{"formula": "magnesium cobaltite", "sg": "Pmmn", "xc": "r2SCAN+rVV10", "remark": "doubtful", "hole mass (harmonic mean over directions) [m_e]": 3.300}
{"formula": "Mg3GaAlO6 (magnesium gallium aluminum oxide)", "sg": "R3m", "xc": "MACE-MPA-0 (machine-learned potential)", "volume [Å³ per atom]": 11.3}